| Formula | Symmetry | Method | Result |
|---|---|---|---|
| LaYCo₂Si₄ | Pm, No. 6 | r2SCAN meta-GGA | mean Bader basin volume (La) 20.3 Å³; mean Bader basin volume (Y) 15.2 Å³; mean Bader basin volume (Co) 14.5 Å³; mean Bader basin volume (Si) 17.9 Å³ |
| HoPd₃S₄ | Pm3̄n, No. 223 | r2SCAN meta-GGA | mean Bader basin volume (Ho) 15.2 Å³; mean Bader basin volume (Pd) 17.9 Å³; mean Bader basin volume (S) 19.6 Å³ |
| MgSiF₆ | P3̄1c, No. 163 | r2SCAN meta-GGA | mean Bader basin volume (Mg) 4.6 Å³; mean Bader basin volume (Si) 2.3 Å³; mean Bader basin volume (F) 13.0 Å³ |
| ZnInGa₃ | I4mm, No. 107 | r2SCAN meta-GGA | mean Bader basin volume (Zn) 16.8 Å³; mean Bader basin volume (In) 24.1 Å³; mean Bader basin volume (Ga) 18.8 Å³ |
| Sr₂Sc₂Sn₂O | I4/mmm, No. 139 | r2SCAN meta-GGA | mean Bader basin volume (Sr) 21.1 Å³; mean Bader basin volume (Sc) 12.1 Å³; mean Bader basin volume (Sn) 47.8 Å³; mean Bader basin volume (O) 14.9 Å³ |
| Y₂Rh₅Ge₂Bi | P4/mbm, No. 127 | r2SCAN meta-GGA | mean Bader basin volume (Y) 14.5 Å³; mean Bader basin volume (Rh) 19.6 Å³; mean Bader basin volume (Ge) 13.7 Å³; mean Bader basin volume (Bi) 22.6 Å³ |
| V₆Mn₅Ni | Immm, No. 71 | r2SCAN meta-GGA | mean Bader basin volume (V) 11.3 Å³; mean Bader basin volume (Mn) 14.7 Å³; mean Bader basin volume (Ni) 15.0 Å³ |
| Zr₂CrZn₁₆ | R3m, No. 160 | r2SCAN meta-GGA | mean Bader basin volume (Zr) 16.8 Å³; mean Bader basin volume (Cr) 13.4 Å³; mean Bader basin volume (Zn) 14.7 Å³ |